[r2SCAN+rVV10] a 6-atom W cluster on Si(111), with one CH3 on each top Si atom, lowest form found, unreacted with the surface (remark: this method missed its lab check): energy per atom above the bulk-metal reference = 3.91 eV, per-atom atomization energy of the supported cluster, to free atoms and the bare surface = 4.45 eV
[hybrid DFT (HSE06)] α-alumina, substitutional As impurity at the Al site, charge +1, spin 1/2, about C3 symmetry, nucleus: Al with 6 O at 1.85 to 1.97 Å, 3.54 Å from the atom with the most spin, mean of 3 alike (remark: this charge is never the stable one; the isotropic part lacks core polarization): isotropic component of the aluminum-27 hyperfine interaction = 2.98 MHz, ²⁷Al anisotropic hyperfine constant b (A∥ = a + 2b) = 0.61 MHz
[ωB97M-V/SMD//B3LYP-D4] reaction in which H₂O₂ oxidises the Ge–Ge bond of the germanium model fragment Ge(GeH₃)F₂-GeH₃ in an aqueous medium, reactants plus 3 explicit H2O, etchant conc. 1 M, multistep oxidative route (remark: this method missed its lab check; the change with temperature is unreliable; ωB97M-V's barriers for Ge and SiGe are far above those from measured etch rates): largest free energy barrier at 80 °C measured from the reactants or any preceding minimum = 129.7 kJ mol⁻¹, base-10 logarithm of the per-bond Eyring rate in s⁻¹ at 80 °C and an etchant concentration of 1 mol L⁻¹ = -6.3
[transition-state theory on optB88-vdW//r2SCAN+rVV10] amorphous Si₃N₄ with 4.3 NH₂ and 4.3 NH per 100 Å² of surface, reaction N-H* + HfI4 → N-HfI3* + HI at a full inhibitor layer of acetic acid (bound by AcOH + NH2* → C2H3O2* + NH3; 4.3 per nm²), supercell area 1.16 nm², p_gas = 10 Pa (remark: not checked against measurements; its edge-sharing tetrahedra may be unusually reactive; one patch of a glass that a learned potential made; the slab has a lower form; with estimated vibrations): log₁₀ of the net reaction rate per surface site (s⁻¹) at 150 °C, side reactions ignored = -7.1, log₁₀ of the net reaction rate per surface site (s⁻¹) at 250 °C, side reactions ignored = -5.4, log₁₀ of the net reaction rate per surface site (s⁻¹) at 350 °C, side reactions ignored = -4.9
[a collision-limit estimate on CCSD(T)//PBE0-D3(BJ)] the gas-phase reaction Zr(iPr)(OMe)3 → Zr(OMe)3 + iPr (remark: not checked against measurements): log10 of the upper-bound first-order rate constant (s⁻¹) in the high-pressure limit at 200 °C = -8.9, log10 of the upper-bound first-order rate constant (s⁻¹) in the high-pressure limit at 300 °C = -3.8, log10 of the upper-bound first-order rate constant (s⁻¹) in the high-pressure limit at 400 °C = -0.2
[DD-PBE0 on HSE06 geometries] IGZO (InGaZnO₄) (P2/m, No. 10), substitutional Co impurity at the Ga site, row-ordered Ga/Zn, charge state 0, S = 2, approximately Cs symmetry: net unpaired spin on all cobalt atoms combined = 3.17 electrons, net unpaired spin on all gallium atoms combined = 0.01 electrons, net unpaired spin on all indium atoms combined = 0.00 electrons, net unpaired spin on all oxygen atoms combined = 0.79 electrons, net unpaired spin on all zinc atoms combined = 0.03 electrons
[ωB97X-D3(BJ)] gaseous MoCl2I⁺, triplet, cation of: dichloroiodomolybdenum: vibrational zero-point energy = 0.092 eV
[RPBE//r2SCAN+rVV10] hydroxylated monoclinic HfO2(-111), with 2.3 terminal OH and 2.3 bridging OH per nm², reaction O-Hf(NMe2)3* + O3 → O-Hf(NMe2)2(NMeCH2-OOOH)* (oxidant's insertion; following O-H* + Hf(NMe2)4 → O-Hf(NMe2)3* + HNMe2; the grafted Hf is bonded to two O of the surface), 1.31 nm² cell (remark: not checked against measurements): energy of reaction, from isolated reactants to product = -1.38 eV